Formula  Symmetry  System  Method  Remark  Result
V$_3$Cr$_2$Al$_2$  #166  (11$\bar{2}$0) slab, 10.5 Å thick film  GGA-PBEsol  -  surface energy 2.5 J/m²
KSmF$_4$  #62  -  OFR2  -  total magnetic moment per atom 0.8 Bohr magnetons per atom
caesium tetraiodoferrate(III) (CsFeI$_4$)  #14  sulfur-for-iodine substitution (S$_{I}$) (site 4 of 4), 1 in every 16 substituted  DD-RSH-CAM  not the ground state  theoretical largest E$_g$ near the Fermi energy 2.838 eV; theoretical HOMO-LUMO gap 2.838 eV; net magnetic moment of the simulation cell (spin only) 19 μB; largest on-site spin moment 4.285 μB
ordered Ta$_{0.75}$Nb$_{0.25}$Mo  #123  zirconium-for-tantalum substitution (Zr$_{Ta}$) (site 3 of 3), 1 in every 12 substituted  r2SCAN+SOC  -  electronic DOS in a window of about ±0.4 eV centered on the Fermi energy 0.758 states/eV per atom
Ag3Cu2  P4/mmm  (101) surface, 11.1 Å film  HSE  -  work function φ 4.1 eV
Au$_2$Ag$_3$  #12  (001) slab, 9.1 Å thick film  r2SCAN+SOC  -  electronic DOS in a window of about ±0.2 eV centered on the Fermi energy 0.316 states/eV per atom
HfTiMoCo  F-43m  (110) surface, 4.4 Å film  HSE  -  theoretical band gap 0.0 eV
Hf$_4$NiPd$_7$Sn$_4$  #215  -  BEEF-vdW  -  electronic DOS in a window of about ±0.4 eV centered on the Fermi energy 0.430 states/eV per atom
Ca3PtZn8  R-3m  neutral Ca vacancy (20-fold site), 48-atom cell  r²SCAN  -  average nearest-neighbor outward relaxation at the defect site -0.068 Å; largest displacement of a host atom 0.320 Å
In2GeSTe2  P3m1  -  r²SCAN  -  bulk modulus B$_0$ 30 GPa
MnRu$_5$Al$_4$  #123  (110) slab, 6.3 Å thick film  GGA-PBEsol  -  work function φ 4.8 eV
Li$_2$SrAg$_2$P$_2$  #166  tin-for-phosphorus substitution (Sn$_{P}$), 1 in every 8 substituted  r2SCAN+SOC  -  electronic DOS in a window of about ±0.4 eV centered on the Fermi energy 0.123 states/eV per atom
HfZrMoGe$_2$  #65  -  optB86b-vdW  doubtful: it includes the strain energy of another functional's geometry  excess enthalpy over a mechanical mixture of P4/mbm Hf$_2$MoGe$_2$ and P4/mbm Zr$_2$MoGe$_2$ -0.343 meV atom⁻¹
Ti$_2$Si  #194  (10$\bar{1}$0) slab, 3.8 Å thick film  GGA-PBEsol  -  surface energy 2.4 J/m²
Cu$_2$RhSe$_4$  #10  -  r2SCAN+D3(BJ)-ATM  -  atomic volume 19 Å^3/atom
InGa3AsSb3  R3m  (11-20) surface, 6.5 Å film  GGA-PBEsol  -  surface energy 0.5 J/m²
Ta2WN3  P-6m2  neutral N vacancy (next to 3 Ta and 3 W), 24-atom cell  GGA-PBEsol  -  electronic DOS in a window of about ±0.4 eV centered on the Fermi energy 0.256 states/eV per atom
SrAg$_5$  #216  neutral silver vacancy defect (Vac$_{Ag}$) (6-fold site), 24 atoms per supercell  N12  -  electronic DOS in a window of about ±0.4 eV centered on the Fermi energy 0.375 states/eV per atom
Pt$_5$AlSn  #123  neutral hydrogen interstitial (H$_{i}$), 28 atoms per supercell  HSE  -  electronic DOS in a window of about ±0.4 eV centered on the Fermi energy 0.277 states/eV per atom
SiSbSe$_3$  #148  -  rVV10  without LO-TO splitting  highest phonon wavenumber at q = 0 (without LO–TO splitting) 509 1/cm
AgFeS$_2$O$_8$  #12  neutral oxygen self-interstitial (O$_{i}$), 36 atoms per supercell  HSE  not the ground state  theoretical largest E$_g$ near the Fermi energy 2.782 eV; theoretical HOMO-LUMO gap 2.782 eV; net magnetic moment of the simulation cell (spin only) 15 μB; largest on-site spin moment 4.205 μB
TiMoN  #109  (110) slab, 7.4 Å thick film  WC  -  work function φ 3.1 eV
YNi$_4$P$_2$  #136  (001) slab, 3.6 Å thick film  GGA-PBEsol  -  work function φ 4.2 eV
Mg3NbCo8  P3m1  neutral Mg vacancy (next to 12 Co, 1 Mg and 3 Nb), 36-atom cell  r²SCAN  doubtful  net magnetic moment of the simulation cell (spin only) 36.25 μB